DFT results

HSE predicts that InGa₃AsSb₃ [R3m, #160] has a computed E_g of 0.0 eV. HSE gives ordered ScGa₀.₅Al₀.₅ [Fm-3m, #225] a computed E_g of 0.0 eV. DD-RSH-CAM predicts that ordered Rb₀.₂₅Li₁.₇₅O [P-43m, #215] has a computed E_g of 6.7 eV. DFT-LDA predicts that Be₂Hg₄TeSe₅ [Cm, #8] (-3% biaxial strain in the (001) plane) (remark: doubtful: the gap is so narrow that the bands may be crossed or inverted) has a computed E_g of 0.1 eV.